Simulation summary

With r²SCAN, we obtain for ScHf₃Ge₄ (space group Pm) a plasma frequency of 3.44 eV, a rms Fermi velocity of 4.40 ×10⁵ m/s, a resistivity times mean free path of 19.4 ×10⁻¹⁶ Ω m², a lowest plasma frequency of 2.66 eV, a highest plasma frequency of 4.40 eV and a resistivity times mean free path along best axis of 11.9 ×10⁻¹⁶ Ω m².
With r2SCAN+rVV10, we obtain for Ba₂ZnSnSe₅ (space group Cmc2₁) an electron mass (along a) of 0.22 m_e, an electron mass (along c) of 0.26 m_e and an electron mass (along b) of 0.27 m_e.
With r²SCAN, we obtain for AuInO₂ (space group P6₃/mmc) a shear modulus of 35.9 GPa, a Young's modulus of 99.4 GPa, a Poisson ratio of 0.38, a density of 9.68 g/cm³, a hydrostatic bulk modulus of 132 GPa and a universal anisotropy index of 3.1.
With r2SCAN+rVV10 shifted to the HSE06 gap, we obtain for Ga3AlSe4 (space group P63mc) a refractive index at long wavelengths of 2.62, an electronic permittivity of 6.88, a refractive index at 589 nm of 2.85, a birefringence at long wavelengths of 0.078, a birefringence at 589 nm of 0.036 and an onset of direct absorption at 1 per μm of 2.37 eV.
Calculations on Y2AgGa3 (space group P3m1) with r²SCAN yield an electrons per atom (filled shells, Y 4d) of 2.1, a band centre from the Fermi level (filled shells, Y 4d) of -2.42 eV, an electrons per atom (filled shells, Ag 4d) of 9.7, a band centre from the Fermi level (filled shells, Ag 4d) of -5.41 eV, an electrons per atom (filled shells, Ga 4s) of 1.1 and a band centre from the Fermi level (filled shells, Ga 4s) of -6.80 eV.
With r²SCAN, we obtain for LaPd₂Ga₄ (space group Pnma) a formation energy of -0.73 eV/atom.
Calculations on KTlMoCl₆ (space group P3̄1c) with r2SCAN+U+rVV10 shifted to the HSE06 gap yield a refractive index at 589 nm (across c) of 2.06 and a refractive index at 589 nm (along c) of 2.11.
Calculations on dicesium hexachloroiridate (space group Fm3̄m) with HSE06 yield a calculated band gap of 1.29 eV.
With r²SCAN, we obtain for ZrV₂Se₄ (space group Cm) a bulk modulus of 65 GPa.
With r2SCAN+rVV10, we obtain for Na3YBi2Te6 (space group C2/m) a volume of 32.0 Å³/atom.
With r²SCAN, we obtain for Hf₈Zr₃ (space group R3̄m) a colour CIELAB (L*) of 77, a colour CIELAB (a*) of 4, a colour CIELAB (b*) of 6 and a colour CIELAB (C*) of 7.
With r²SCAN, we obtain for CaPd₉Sn₂ (space group P4/mmm) an absorption of a small sphere in water (400 to 700 nm) of 16 μm²/μm³ and an absorption of a small sphere in water (700 to 1350 nm) of 3.4 μm²/μm³.
With r²SCAN, we obtain for Sr₂Ir₄Ga₃Ge (space group P4̄m2) an electrons per atom (filled shells, Ge 4s) of 1.4, a band centre from the Fermi level (filled shells, Ge 4s) of -9.20 eV, an electrons per atom (filled shells, Ge 4p) of 2.7 and a band centre from the Fermi level (filled shells, Ge 4p) of -3.97 eV.
Calculations on RbVS₃ (space group Cmc2₁) with r2SCAN+rVV10 yield a formation energy of -1.14 eV/atom.
With r2SCAN+U, we obtain for Li2MgVO4 (space group P2/m) a calculated band gap of 1.44 eV.
Calculations on Pb2(AsF6)(HF2)F2 (space group P-1) with HSE06 yield a calculated band gap of 6.12 eV.
Calculations on AuNb₄P₂S₂₀ (space group C2/c) with r2SCAN+rVV10 yield a states at Fermi level with spin-orbit coupling of 0.12 per eV per atom.
Calculations on Na₃In(PO₄)₂ (space group P2₁/c) with r²SCAN yield a mean Bader charge (Na) of 0.89 e, a mean Bader charge (In) of 2.10 e, a mean Bader charge (P) of 3.86 e and a mean Bader charge (O) of -1.56 e.
With r2SCAN+rVV10, we obtain for SrCaPdZn (space group R3m) an interband ε2 (0.5 eV) of 65, an interband ε2 (0.75 eV) of 39, an interband ε2 (1 eV) of 16, an interband ε2 (1.25 eV) of 12, an interband ε2 (1.5 eV) of 15 and an interband ε2 (2 eV) of 5.3.
With r²SCAN, we obtain for ScTaB4 (space group P6/mmm) a unscreened plasma energy of free electrons of 4.55 eV, a least unscreened plasma energy over polarisations of 3.78 eV, a lowest plasmon of 22.17 eV, a sunlight absorbed by an opaque piece of 44 %, a daylight through a 10 nm film of 21 % and a width of hyperbolic range of 0.00 eV.
Calculations on KSr₂InBr₆ (space group R3) with r2SCAN+rVV10 yield a formation energy of -1.95 eV/atom.
Calculations on FrRbSe2 (space group P-62m) with r2SCAN+rVV10 yield a mean Bader charge (Fr) of 0.77 e, a mean Bader charge (Rb) of 0.80 e and a mean Bader charge (Se) of -0.79 e.
With GW (G₀W₀@r2SCAN), we obtain for Ba₃MgPtO₆ (space group R3̄c) a calculated band gap of 4.78 eV.
With r²SCAN, we obtain for GdCuPb (space group P6₃mc) a magnetic moment of 0.00 μB/atom.